Computed values

When vacancy-ordered double perovskite cesium hexachlorotellurate(IV) (#225) (-1% biaxial strain in the (001) plane) is calculated with DFT-PBEsol, the lowest optical-branch frequency at the BZ center (negative for an imaginary mode) is 42.33 cm⁻¹, the direction-averaged optical dielectric constant is 3.429, the polarization-averaged long-wavelength refractive index is 1.852 and the refractive index difference ne − no is -0.001.